Simulation summary

At the DFT (r2SCAN) level, gallium replacing iron in a sheet of H2FeO2 (1 in every 7 substituted) (remark: doubtful: the cells may differ in a second way, such as a distortion that only some of them made, so their differences needn't come from the stated change) shows a unit-cell parameter a of 3.032 Å, a vertical height h between the lowest and highest atoms of 5.154 Å, a ⟨d⟩ from the doped site to its 6 NNs of 1.984 Å and an areal strain based on area per atom of -11.81 %.
According to DFT (PBE), aluminum replacing silicon in sinoite (Si2N2O) (1 in every 12 substituted) has a unit-cell parameter a of 9.036 Å, a cell length b of 5.571 Å, a lattice parameter c of 4.935 Å, a ⟨d⟩ from the doped site to its 4 NNs of 1.827 Å and a volumetric strain based on volume per atom of 2.033 %.
At the DFT (PBEsol) level, bismuth replacing silicon in PtPdGeSi (Pmn21) (dopant: Bi, 25%) shows a unit-cell parameter a of 3.633 Å, a cell length b of 5.743 Å, a lattice parameter c of 6.296 Å, a ⟨d⟩ from the doped site to its 8 NNs of 2.872 Å and a volumetric strain based on volume per atom of 6.747 %.
According to DFT (r2SCAN), HfSn3O8 (Cmmm) has a unit-cell parameter a of 6.753 Å, a cell length b of 6.774 Å and a lattice parameter c of 6.418 Å.
According to DFT (r2SCAN), gallium replacing boron in Th3B2C3 (P2/m) (1 in every 8 substituted) has a unit-cell parameter a of 3.725 Å, a cell length b of 3.826 Å, a lattice parameter c of 9.361 Å, a ⟨dNN⟩ at the dopant site of 1.921 Å and a volumetric strain based on volume per atom of 1.370 %.
At the DFT (PBEsol) level, HfTi3O8 (P-4m2) shows a unit-cell parameter a of 3.827 Å and a lattice parameter c of 9.793 Å.
According to DFT (PBE), nitrogen replacing oxygen (site 4 of 4) in ordered Ge0.25Si0.75O2 (P2/m) (dopant: N, 6.25%) has a unit-cell parameter a of 4.303 Å, a cell length b of 2.758 Å, a lattice parameter c of 8.621 Å, a ⟨d⟩ from the doped site to its 3 NNs of 1.828 Å and a volumetric strain based on volume per atom of 0.847 %.
According to DFT (r2SCAN), Hf3Ge3N8 (Imm2) has a unit-cell parameter a of 5.953 Å, a cell length b of 6.238 Å and a lattice parameter c of 9.033 Å.
At the DFT (PBE) level, KCdCl3 (Pm-3m) shows a unit-cell parameter a of 5.241 Å, a theoretical density of 2.974 g/cm³, an average nearest-neighbor distance of 2.838 Å and an average distance from K to its 12 nearest neighbors of 3.706 Å. As measured, KCdCl3 (E24, Pnma) has a density of 3.33 g/cm³.
According to DFT (PBEsol), MnNiAl2 (P4/mmm) has a unit-cell parameter a of 4.053 Å and a lattice parameter c of 2.886 Å.
At the DFT (PBEsol) level, Pb4SnSe5 (R-3m) shows a unit-cell parameter a of 4.288 Å, a lattice parameter c of 52.55 Å, a theoretical density of 7.990 g/cm³, an average nearest-neighbor distance of 3.025 Å and a shortest interatomic distance d_min of 2.986 Å.
At the DFT (PBEsol) level, Co2NiAgAl4 (Pmmm) shows a unit-cell parameter a of 2.877 Å, a cell length b of 5.784 Å and a lattice parameter c of 6.021 Å.